Simulation summary

1. Ga5AlP2As4 (Pmm2), [010]–[001] shear strain: +5.4%: GW (G0W0 from PBE) calculated E_g 1.4 eV
2. tetragonal strontium tin oxide, under biaxial strain of +3% in the (001) plane: r2SCAN meta-GGA calculated E_g 2.0 eV; vs experiment: unstrained SrSnO3 (perovskite, Pnma): optical gap = 4.06 eV
3. Mg5Hg3 (Cmmm): LAK calculated E_g 0.0 eV; vs experiment: Mg5Hg3 (hP16 (Mn5Si3 type), P63/mcm): band gap = 0 eV (a metal, no gap)
4. Y3IrAl3SnGe (P-6), +0.75% [11-20] uniaxial strain: SOGGA calculated E_g 0.0 eV
5. krypton (Im-3m), at 3 gigapascals: rVV10 calculated E_g 7.0 eV; vs experiment: Kr (solid, Fm-3m) at ambient pressure: band gap = 11.7 eV
6. foordite tin niobate, -1.2% [100] uniaxial strain: HSE06 hybrid DFT calculated E_g 2.5 eV; vs experiment: unstrained SnNb2O6 (C2/c): optical gap = 2.3 eV (powder, diffuse reflectance)
7. Ni3Pd3Ga2 (Pmmm): GGA-PBEsol calculated E_g 0.0 eV
8. PdCuSn4 (P4/mmm): GGA-PBEsol calculated E_g 0.0 eV
9. MoW3Te8 (P-1): optB88-vdW calculated E_g 0.0 eV
10. TiWCu2Rh2 (Imm2): TM calculated E_g 0.0 eV
11. aluminum orthoarsenate (P21): HSE06 hybrid DFT calculated E_g 3.3 eV
12. Zr2FeCo (P4/mmm): rMS-RPBEl calculated E_g 0.0 eV